Compound; Symmetry; Case; Functional; Remark; Result
BiGaSnTe; R3m; 2D sheet, 1-layer slab; r2SCAN+D3(BJ); doubtful; ionization potential 4.21 eV
Ca3Pt6B2Si; C2/m; -; r2SCAN; -; "lattice constant a 9.601 Å; lattice constant b 5.543 Å; lattice constant c 7.913 Å"
Rb2Ag4S3; C2/m; Sb incorporated on the S sublattice (site 3 of 3), substituted fraction x = 1/12; HSE06; -; "calculated widest gap near the Fermi level 0.681 eV; calculated gap between filled and empty levels 0.000 eV"
Mg2HfZr3N6; C2/m; -; SevenNet-0 (machine-learned potential); without LO-TO splitting; highest zone-center phonon frequency 507 cm⁻¹
BaSrAl4O8; Imm2; neutral O vacancy (site 3 of 3), 28-atom cell, from the pure elements; PBEsol; -; formation energy 6.10 eV
stannite Cu2HgGeS4; I-42m; Te substituting for S, 1 in 16; r2SCAN+D3(BJ)-ATM; -; substitution energy 0.98 eV
LiSeAsS(010); Cm; 10.6-Å-thick slab; HSEsol; -; electron affinity 4.16 eV
BeZn4S5; I-4m2; In incorporated on the Zn sublattice (site 2 of 2), substituted fraction x = 1/20; MACE-MPA-0 (machine-learned potential); -; substitution energy 0.91 eV
La3GaO; R-3m; -; r2SCAN; -; "lattice constant a 7.081 Å; lattice constant c 8.677 Å"
Pd3Ni3Ge2Si(10-10); P-62m; 21.5-Å-thick slab; HSE06; doubtful: it includes the strain energy of another functional's geometry; surface energy 1.61 J/m²
CaMnRhP2; I-4m2; (100) surface, 7.9 Å film; PBEsol; doubtful; "density of states within about 0.2 eV of the Fermi level 0.704 states/eV per atom; spin polarisation near the Fermi level -8.46 %; largest spin moment on one atom 2.396 μB"
ScTiN; Pnma; neutral Sc antisite on the Ti site, pure-element reservoirs, 24-atom supercell; TM; doubtful: it includes the strain energy of another functional's geometry; formation energy 0.14 eV